SrEuAsI [R3m, no. 160], [1-100], [0001] shear strain component = +4.5%; HSEsol; net magnetic moment 1.75 μB per atom
Al8Ni4Ca [I4/mmm, no. 139]; GGA-PBE; net magnetic moment 0.00 μB per atom